At the ωB97M-V//ωB97X-D3(BJ) level, the gas-phase dissociation CCl3Br → CCl3 + Br (remark: not checked against measurements) shows a ΔE_diss(0 K) of 2.19 eV.
At the transition-state theory on optB88-vdW//r2SCAN+rVV10 level, tetrakis(dimethylamido)hafnium adsorbed on a full inhibitor layer of butylphosphonic acid (bound by BuPO3H2 + OH* → PC4H10O3* + H2O; 3.3 per nm²), less one molecule per cell, on a-HfO2 slab with 6.7 surface OH per nm² (surface cell area 1.19 nm²) (remark: not checked against measurements; one patch of a glass that a learned potential made; with estimated vibrations) shows a k_B T² d ln k_des/dT for molecular desorption at 250 °C of 1.27 eV, a decadic logarithm of the molecular desorption rate constant in s⁻¹ at 150 °C of 3.9, a decadic logarithm of the molecular desorption rate constant in s⁻¹ at 250 °C of 6.9 and a decadic logarithm of the molecular desorption rate constant in s⁻¹ at 350 °C of 8.8.
At the scalar-relativistic LDA level, a neutral Be atom interacting with a neutral Cs atom in vacuum (lowest-energy electronic solution found, vs. two non-interacting atoms) (remark: not checked against measurements) shows a pair potential V(r) at r = 1.5 Å of 10.07 eV, a pair potential V(r) at r = 1.6 Å of 7.256 eV, a pair potential V(r) at r = 1.8 Å of 4.111 eV, a pair potential V(r) at r = 2 Å of 2.576 eV, a pair potential V(r) at r = 2.2 Å of 1.442 eV and a pair potential V(r) at r = 2.4 Å of 0.727 eV.
According to r²SCAN, Al-site Si (SiAl) in Y3Al5O12 garnet (24d site, 4-fold O coordination, mean distance 1.77 Å) has a no. of unpaired e⁻ (charge +1) of 0.0 and a no. of unpaired e⁻ (charge 0) of 1.